DFT results

Q: What does rev-vdW-DF2 give for chd adsorbed on Si/Ti-terminated Ti5Si3(0001) (chd: 1,3-cyclohexadiene) (remark: the program warned about an electronic state)?
A: The zero-point energy change on adsorption (ΔZPE) is 0.01 eV, the adsorbate net charge from Bader charge analysis is -1.06 e, the work-function difference between the surface with and without the adsorbate, one adsorbate per 1.44 nm² is -0.56 eV and the wavenumber of the stiffest harmonic adsorbate mode is 3104 1/cm.

Task: estimate the r2SCAN+rVV10 result for initially bare Si-Co-Si-trilayer-terminated CoSi2(111) after adsorption of 0.9 Cl per nm² (A = 1.10 nm² per surface cell).
Answer: mean QTAIM charge of added Cl bound to 1 Co and 1 Si -0.68 e, mean chlorine–cobalt bond length for newly added chlorine bonded to 1 cobalt and 1 silicon 2.386 Å and mean Cl-Si bond length for added Cl bonded to 1 Co and 1 Si 2.163 Å